At the ωB97M-V//PBE0-D3(BJ) level, the gas-phase reaction Zr(NH2)(NMe2)3 → Zr(NMe2)3 + NH2 (remark: not checked against measurements) shows a reaction enthalpy for bond cleavage at 298 K of 421.8 kJ mol⁻¹, a reaction Gibbs energy, ΔrG, at T = 298 K and p = 1 bar of 380 kJ mol⁻¹, a reaction Gibbs energy, ΔrG, at T = 500 K and p = 1 bar of 352 kJ mol⁻¹ and a reaction Gibbs energy, ΔrG, at T = 700 K and p = 1 bar of 323 kJ mol⁻¹.